Simulation summary

Calculations on SrTlF$_{3}$ [Pm$\bar{3}$m] with SevenNet-l3i5 (machine-learned potential) yield an atomic volume of 22 Å3/atom. Calculations on WMo2SnSe8 [P3m1] with rVV10 yield a crystal density of 6.893 g/cc, an average distance from each atom to its closest neighbor of 2.646 Å, a lattice parameter along the a axis of 3.418 Å, a lattice parameter c of 26.82 Å and a ⟨d⟩ from the Sn site to its 6 NNs of 2.831 Å. Calculations on C8H8BrNS2 [P2_1] with r2SCAN+D3(BJ) yield an atomic volume of 12 Å3/atom. With GGA-PBEsol, we obtain for CrKCs$_{2}$BrCl$_{5}$ [I4mm] an E$_{f}$ of -1.7 eV atom⁻¹.